First-principles data

According to r2SCAN-D4//ωB97X-D3(BJ), the gas-phase ion-pair dissociation e⁻ + IrCl(OH) → Ir(OH)⁺ + Cl⁻ + e⁻ (remark: not checked against measurements) has a thermochemical threshold energy at 0 K of 9.35 eV.